{"compound": "tetragonal Ga4InCd", "space_group": "I-4m2", "method": "PBEsol", "calculated bandgap [eV]": 0.00}
{"compound": "tetragonal AlAgSe2", "space_group": "P4_2/m", "method": "r2SCAN", "calculated bandgap [eV]": 2.84, "experimental value": "AlAgSe2 (chalcopyrite, I-42d): band gap = 2.55 eV"}
{"compound": "monoclinic Ga2Na2O2SSe", "space_group": "Pm", "system": "biaxially strained by +1% in the (001) plane", "method": "GW (G0W0 from PBE)", "calculated bandgap [eV]": 3.99}
{"compound": "monoclinic InAcSe2", "space_group": "P2_1/m", "system": "in the AcInTe2 lattice", "method": "HSE06", "calculated bandgap [eV]": 1.90}
{"compound": "tetragonal ordered Ti3Mo0.5W1.5Al", "space_group": "I4mm", "method": "r2SCAN+SOC", "calculated bandgap [eV]": 0.00}
{"compound": "tetragonal ZnRb2H4", "space_group": "I4/mmm", "method": "N12-SX", "calculated bandgap [eV]": 2.40}
{"compound": "Ta3NbCr2", "space_group": "P4/mmm", "system": "on the lattice of Ta3NbMo2", "method": "HSE06", "calculated bandgap [eV]": 0.00}
{"compound": "hexagonal Au2Ta", "space_group": "P6_3/mmc", "method": "HSE06", "calculated bandgap [eV]": 0.00}
{"compound": "tetragonal ordered Zn0.4Hg0.6Te", "space_group": "I-4m2", "method": "B3PW91", "calculated bandgap [eV]": 0.90}
{"compound": "orthorhombic Ca2MgS3", "space_group": "Immm", "method": "optB86b-vdW", "calculated bandgap [eV]": 2.59}
{"compound": "tetragonal MgNaAsO4", "space_group": "I-4", "method": "PBEsol", "calculated bandgap [eV]": 3.80}
{"compound": "tetragonal PbSiO4", "space_group": "I-4", "method": "PBEsol", "calculated bandgap [eV]": 1.84}